Task: estimate the r2SCAN+rVV10 result for amorphous Si48Ba29Nb23 oxide (remark: a learned potential made the glass).
Answer: Cahill-Pohl minimum thermal conductivity at 300 K 0.74 W/(m K), Cahill-Pohl minimum thermal conductivity at high temperature 0.80 W/(m K), longitudinal speed of sound 4.30 km/s and transverse speed of sound 2.34 km/s